| formula | space group | functional | cell volume per atom [Å³/atom] |
|---|---|---|---|
| CuNbTi | #129 | HSE06 | 15.5 |